Calculations on monoclinic Ba2La2O5 (C2/m) (on the lattice of Ba2Y2O5) with HSE06 yield a calculated smallest valence-to-conduction band gap at the same k-point of 4.156 eV. With PBEsol, we obtain for rhombohedral Na2SnTeO6 (R3) (+1% uniaxial strain along [0001]) (remark: without LO-TO splitting) a highest optical phonon frequency at Γ of 649 cm^-1. With HISS, we obtain for monoclinic In2GaN3 (Pm) a calculated VBM–CBM gap of 1.84 eV. With vdW-DF-cx, we obtain for cubic Ca2AgSi (Fm-3m) a mean atomic volume of 23.0 Å³/atom. With GAM, we obtain for Ta3Al5 (Cmmm) a ΔH_f of -0.22 eV/atom. With LAK, we obtain for orthorhombic SnS (Pnma) (-2.25% biaxial strain in the (001) plane) a calculated VBM–CBM gap of 1.21 eV. Experimentally, unstrained SnS (orthorhombic, Pnma) has a band gap of 1.08 eV. Calculations on trigonal PbZn3SSe3 (P3m1) with MACE-MPA-0 (machine-learned potential) yield an elastic constant C11 of 73.47 GPa, an elastic constant C12 of 35.03 GPa, an elastic constant C13 of 26.67 GPa, an elastic constant C33 of 88.20 GPa and an elastic constant C44 of -25.04 GPa. Calculations on trigonal Li3CeBi2 (P-3m1) (+1.5% biaxial strain in the (10-10) plane, other dimensions held) with LDA yield a maximum spin magnetic moment on a single atom of 0.934 μB.